Calculated properties

PBE0-D3(BJ) on r2SCAN+rVV10 geometries run on amorphous SiOCN network in which 11% of the atoms are hydrogen (simulation cell Si40O40N18C10H14), reaction Si-O + HCl → Si-Cl + H-O of one molecule with one Si-O bond, one typical bond, r = 1.6 Å, θ(Si–O–Si) = 142°, nearest neighbors of attacked Si: 4 O, of leaving O: 2 Si (remark: the glass is a bond-switching model; the attacked bond doesn't fully break) finished: calculated gap of the cell at Γ (at the transition state) = 6.57 eV, calculated gap of the cell at Γ (in the product) = 6.59 eV
PBE0-D3(BJ)//ωB97X-D3(BJ) run on product complex of the gas-phase abstraction Cu(Me-amd) + O → Cu(CH3NC(CH3)NCH2) + OH, triplet; Me-amd: N,N'-dimethylacetamidinate (remark: not checked against measurements) finished: enthalpy at 298 K relative to the separated reactants = -372.0 kJ/mol
RPBE//r2SCAN+rVV10 run on (10-10) face of GaN with one F adsorbed on each topmost Ga site and one H on each topmost N site, etch step *GaF + HCl(g) → *GaF-Cl + H (on 1 N) (HCl splitting its H-Cl bond), A_cell = 0.99 nm² (remark: not checked against measurements) finished: activation barrier (from the adsorbed state) = 2.88 eV, transition-state energy (relative to the separated reactants) = 2.86 eV, reverse barrier = 1.72 eV
r²SCAN run on Re migration in bulk Ir (remark: this method missed its lab check; not relaxed in its magnetic state) finished: activation energy including any defect formation = 4.99 eV
rev-vdW-DF2 run on reaction Ru(acac)3* → Ru(CH3C(O)CHC(CH2)O)(acac)2* + H* on Ru(0001) precovered with 5.7 NH per nm², 1.59 nm² cell, acac: acetylacetonate (remark: this method missed its lab check on clean surfaces' barriers; any barrier to entering the layer is left out) finished: energy of the transition state relative to the gas-phase reactant = -1.96 eV
HISS run on β-Ga2O3 (space group C2/m), Pd on Ga's site, on the Ga site with 6 O neighbours at a mean 2.00 Å, net spin 1 μB at charge 0 and 2 μB at charge -1 (remark: the host also self-traps holes; such barriers missed their lab check, and real ones can be far lower) finished: Marcus capture barrier (hole capture at charge -1) = 0.77 eV
r²SCAN run on monoclinic hafnia, In-for-Hf substitution next to a Nb-for-Hf substitution, ground-state structure at each charge state q (remark: not checked against measurements) finished: lowest principal value of the elastic dipole (positive if it expands the crystal) (charge 0) = -2.1 eV, middle principal value of the elastic dipole (positive if it expands the crystal) (charge 0) = -0.3 eV, highest principal value of the elastic dipole (positive if it expands the crystal) (charge 0) = 1.7 eV
r²SCAN run on amorphous indium-gallium oxide (1:5 In:Ga), Ga atom (bonded to 4 O at 1.81 to 1.84 Å), defect-free, melt-quenched sample 6 (remark: such values missed their lab check; a learned potential made the glass) finished: quadrupole coupling C_Q of ⁷¹Ga = -6.9 MHz, field-gradient asymmetry η = 0.36
r2SCAN + one-dimensional multiphonon theory with HSE06 coupling run on A-type lanthana, C-for-La substitution, N↑ − N↓ equivalent to 1 μB at q = -4 and 0 μB at q = -5 (remark: the same atoms are lower as another defect; an unsure charge correction; the repulsion is overstated; such values missed their lab check badly, and real capture can be far faster) finished: direct multiphonon capture cross-section at 300 K (electron capture at charge -4) = 1.6e-19 cm²
B3LYP-D4/C-PCM with no outer waters run on aqueous [Fe(C3H2O4)3]³⁻, octahedral, sextet, ligand bound by 6 carboxyl O; ligand, in any protonation state: malonate finished: highest harmonic wavenumber = 3160 cm-1
BEEF-vdW on rev-vdW-DF2 geometries run on bare CoSi2(111), ending in a Si-Co-Si trilayer, ordered monolayer of the carboxylic acid C7H6O2 (R-COOH → RCOO* + ½ H2, R = phenyl), 4.1 molecules per nm², 2 per cell (remark: not checked against measurements) finished: reaction energy per molecule (from the uncoated surface and the gas, negative if favourable) = -1.45 eV, work function of the uncoated surface = 5.37 eV
r²SCAN run on amorphous indium-zinc oxide (2:1 In:Zn), O atom (bonded to 4 In at 2.09 to 2.35 Å) (the lower in coupling of 2 such), defect-free, melt-quenched sample 7 (remark: such values missed their lab check; a learned potential made the glass) finished: quadrupole coupling C_Q of ¹⁷O = -2.42 MHz, field-gradient asymmetry η = 0.70
B3LYP-D4/C-PCM run on intermediate in the aqueous cleavage of the B-O bond of B(OH)2-OSi(OH)3 (a cluster model of borosilicate glass) by F⁻, no further explicit waters, etchant at 1 mol/L, associative path; at this point: adduct finished: B-O distance (bond to the leaving group) = 1.478 Å, B-F distance (new bond) = 1.451 Å, angle between the new bond and the bond to the leaving group = 106 degrees
r²SCAN run on quartz (silicon dioxide) (space group P3221), P-for-Si substitution next to a Si vacancy defect, spin magnetic moments of 1 and 0 μB in charge states 0 and -1, respectively, metastable in charge state 0 finished: mass-weighted displacement ΔQ between the charge states (0/-1) = 6.93 amu^½ Å, largest displacement of an atom between the charge states (0/-1) = 0.60 Å
PBEsol at r2SCAN's lattice run on wurtzite beryllia, B-for-Be substitution, charge -1, Cs symmetry, atom: the defect's B, with 3 O and 2 Be as neighbours finished: single-atom (Einstein) wavenumber (stiffest axis, with all other atoms held) = 847 cm-1
r²SCAN run on Rh at the Σ7 (321)[-111] symmetric tilt grain boundary in bcc Mo, substituting for Mo 2.3 Å from the boundary plane, one solute atom per 0.93 nm² (remark: this method missed its lab check) finished: segregation energy from a substitutional site in bulk Mo (negative if bound) = -0.30 eV
HSE06 on r2SCAN geometries run on SiC (space group P63mc), B on Si's site at the C core of the Frank partial of vacancy type, 4H polytype, Burgers vector 1/4[0001], line along ⟨11-20⟩, fault plane (0001), lowest core structure found, one defect per 12.3 Å of line (remark: the same calculation in r2SCAN missed its lab check in Si) finished: binding energy to the dislocation (positive if they attract, Fermi level 0.74 eV above the valence band) = 3.12 eV, binding energy to the dislocation (positive if they attract, Fermi level 2.27 eV above the valence band) = 1.03 eV
ωB97X-D3(BJ) run on initial complex formed between Ni(NH2)Cl and NH3 in the gas phase before protolytic cleavage to Ni(NH2)2 and HCl, triplet state finished: H-Cl distance (bond that the reaction forms) = 2.89 Å, H-Cl Mayer bond order (bond that the reaction forms) = 0.03
LC-ωPBE-D3(BJ)/SMD//B3LYP-D4 run on Si-O bond breaking by acid hydrolysis (H3O⁺, aqueous) in the Si(GeH3)3-OH cluster model of SiGe, with 3 extra explicit water molecules and 1 M etchant, via an associative route (remark: this method missed its lab check; probably too high, as the hydronium must stay beside the bond) finished: Gibbs energy barrier at 25 °C (largest rise from the reactants or any minimum reached first) = 62.2 kJ/mol, log10 of the Eyring rate per bond in s⁻¹ (25 °C, 1 mol/L of etchant) = 1.9
harmonic transition-state theory on RPBE//rev-vdW-DF2 run on the reaction SiHCl3* → SiHCl2* + Cl* on Si-terminated NiSi2(111) precovered with 8.7 Cl per nm², 1.15 nm² cell (remark: the surface itself rearranges; the layer rearranges into a higher form than its reference, and a lower one may exist; an adsorbed state may be short-lived; the barrier may be too high, as the path starts above the reactants' lowest state) finished: log10 of the backward rate constant in s⁻¹ (300 °C, per site at unit coverages) = 3.6
RPBE//rev-vdW-DF2 run on BH3* → BH2* + H* on Rh(111) precovered with 11.9 F/nm², slab cell with a surface area of 1.01 nm² (remark: any barrier to entering the layer is left out) finished: energy of the transition state relative to the gas-phase reactant = 0.26 eV
HSE06 on r2SCAN geometries run on amorphous In-Ga-Zn oxide (In:Ga:Zn = 1:2:1), In atom (bonded to 6 O at 2.08 to 2.37 Å), defect-free, quenched sample 8 (remark: such values missed their lab check, which had only other elements; a learned potential made the glass) finished: quadrupole coupling C_Q of ¹¹⁵In = 211 MHz
HISS run on interstitial Si near the interface of HfO2/SiO2 on Si(001), 2.5 Å into the amorphous HfO2 from interface 2, the first interface of SiO2 with HfO2, bonded to 1 Hf + 3 O at charge +2, bonded to 1 Hf + 3 O at charge 0, Fermi level at the VBM of Si, against Si (remark: one site in one model; includes a wider rearrangement of the stack; not converged with the cell's size; not checked against measurements) finished: formation energy (charge +2) = -0.89 eV
PBEsol ΔSCF on r2SCAN geometries run on h-boron nitride, Al-for-B substitution next to a N vacancy defect, at the measured lattice, charge +1, atom: B with 2 N at 1.40 to 1.43 Å, 1.5 Å from the defect (remark: such values missed their lab check, which had only other elements) finished: core-level B 1s binding-energy shift (relative to the perfect crystal) = 1.26 eV